DFT results

With r²SCAN+U shifted to the HSE06 gap, we obtain for tetragonal NiO6Sr2Te (I4/m) an onset of direct absorption at 1 per μm of 4.39 eV, a calculated onset above band gap of 0.60 eV, an onset of direct absorption at 10 per μm of 4.79 eV, a direct absorption at 589 nm of 0.00 per μm and an efficiency of an ideal solar cell 0.5 μm thick by direct absorption of 0.0 %.

With DFT (r2SCAN), we obtain for orthorhombic Ba2Ge5Zn3 (Ibam) an absorption of a small sphere in water (400 to 700 nm) of 13 μm²/μm³ and an absorption of a small sphere in water (700 to 1350 nm) of 4.4 μm²/μm³.

Calculations on tetragonal RuSc4Zr (P4/mmm) with DFT (r2SCAN) yield an electrons per atom (filled shells, Sc 3d) of 1.8, a band centre from the Fermi level (filled shells, Sc 3d) of -1.34 eV, an electrons per atom (filled shells, Zr 4d) of 3.3, a band centre from the Fermi level (filled shells, Zr 4d) of -1.13 eV, an electrons per atom (filled shells, Ru 4d) of 7.5 and a band centre from the Fermi level (filled shells, Ru 4d) of -2.27 eV.

Calculations on laurionite-type lead hydroxide iodide with r²SCAN+SOC yield a valence spin splitting of 0.00 meV, a valence spin splitting coefficient α of 0.00 eV Å, a conduction spin splitting of 0.00 meV and a conduction spin splitting coefficient α of 0.00 eV Å.